Calculated properties

Task: estimate the DFT-PBEsol result for the ytterbium nickel silicide YbNi$_{2}$Si$_{2}$ [No. 139] (remark: doubtful: the average over energy may be far from the value at the Fermi level itself, and can even change the other way).
Answer: density of states within about 0.4 eV of the Fermi level 2.488 states/eV per atom